Q: What does r²SCAN+rVV10 give for a-Bi17.2Ti10.9Nb7O65 (remark: a learned potential made the glass; this method failed its lab check; its conductivities tend to be low)?
A: The 100 K thermal conductivity by the Allen-Feldman (AF) method is 0.330 W/(m K), the 150 K thermal conductivity by the Allen-Feldman (AF) method is 0.460 W/(m K), the 200 K thermal conductivity by the Allen-Feldman (AF) method is 0.556 W/(m K), the 250 K thermal conductivity by the Allen-Feldman (AF) method is 0.625 W/(m K), the 400 K thermal conductivity by the Allen-Feldman (AF) method is 0.737 W/(m K) and the 500 K thermal conductivity by the Allen-Feldman (AF) method is 0.772 W/(m K).

Task: estimate the r²SCAN+rVV10 result for a-Si22.4Al9.6B3.6O64.5 (remark: a learned potential made the glass; this method failed its lab check; its conductivities tend to be low).
Answer: diffuson thermal conductivity (Allen-Feldman) at 300 K 0.901 W/(m K) and α(300 K) 0.506 mm²/s